Calculated properties

DFT-PBEsol run on ordered InAs₀.₂₅Sb₀.₇₅ (space group I-42m, tetragonal) finished: bulk modulus B0 = 46 GPa
MACE-MPA-0+D3(BJ) (machine-learned potential) run on silver gallium aluminum selenide AgGa₄AlSe₈ (space group P-42m, tetragonal) finished: bulk modulus B0 = 41 GPa
PET-OMat-S+D3(BJ) (machine-learned potential) run on neptunium(III) fluoride (space group P6₃/m, hexagonal) finished: bulk modulus B0 = 49 GPa
PET-OMat-S (machine-learned potential) run on intermetallic CoNiCu₆ (space group P4/mmm, tetragonal) finished: bulk modulus B0 = 154 GPa
r2SCAN+D3(BJ) run on ordered ZrS₁.₅Se₀.₅ (space group Fmm2, orthorhombic) finished: bulk modulus B0 = 102 GPa
PET-OMat-S (machine-learned potential) run on Sc4As3N (space group Pm-3m) finished: bulk modulus B0 = 90 GPa
PET-OMat-S (machine-learned potential) run on barium gold phosphide Ba₃Au₂P₄ (space group C2/m, monoclinic) finished: bulk modulus B0 = 56 GPa
DFT-PBEsol run on CaPdP (space group P63/mmc) finished: bulk modulus B0 = 89 GPa